First-principles data

Compound  Symmetry  System  Theory  Remark  Result
Y4GeBiSe2  P2/m  Pb substituting for Bi, 1 in 4  DFT (r2SCAN)  -  energy of substitution 0.71 eV
TaNbV₂N₄  P6̄m2  C substitutional on N (next to 3 Ta and 3 V), 1 in every 16 substituted  PBEsol+DMFT  -  maximum PM-phase persistent d-shell moment 0.172 Bohr magnetons; maximum equal-time d-shell moment 1.708 Bohr magnetons
cadmium oxide (CdO)  P6₃/mmc  (101̄0) slab, 10.0-Å-thick slab  DFT-PBEsol  -  VBM depth below vacuum 5.23 eV
Ba₅InSi₂  I4/mcm  -  hybrid DFT (HSE06)  -  DOS near EF (about ±0.4 eV) 0.697 states/eV per atom
InGa3P3As  R3m  Si substituting for As, 1 in 4  rev-vdW-DF2  doubtful: the moment doesn't fit the electron count, so bands are partly filled on this k-mesh  net spin magnetic moment per cell 0.559 Bohr magnetons; largest on-site spin moment 0.076 Bohr magnetons
TaNbW2Co8  P3m1  Ni substituting for Co (site 2 of 4), 1 in 24  hybrid DFT (HSE06)  doubtful: it includes the strain energy of another functional's geometry  energy of substitution -0.47 eV
KNa₂SbCl₆  R3  Pb substitutional on Na (site 1 of 2), 1 in every 8 substituted  LDA (VWN)  doubtful: the moment doesn't fit the electron count, so bands are partly filled on this k-mesh  net spin magnetic moment per cell 0.820 Bohr magnetons; largest on-site spin moment 0.102 Bohr magnetons
VRhAs  Pnma  -  hybrid DFT (HSE06)  -  calculated band-gap energy 0.00 eV
(001) scheelite scandium vanadate surface  -  13.2-Å-thick slab  DFT (LDA)  -  electron affinity χ 5.66 eV
(010) Ta₂Co₃Cu₃ surface  Cm  9.0-Å-thick slab  HISS  -  calculated band-gap energy 0.00 eV
W₃Mo₂S₇Se₃  Cm  -  optB88-vdW  -  electron band mass 0.69 m_e
MnPtGe  P6̄m2  -  MACE-MPA-0 (machine-learned potential)  -  elastic constant C44 35.39 GPa; ν_VRH 0.371; speed of sound (longitudinal, polycrystalline) 3.996 km/s; transverse elastic wave velocity in the polycrystal 1.808 km/s; Debye temperature from elastic wave velocities 243.5 K